Calculated properties

1. CaCdZn2Te4 [P-4m2]: mBJ computed smallest direct gap 2.188 eV
2. Ni3Ge [P63/mmc]: HSE computed band gap 0.00 eV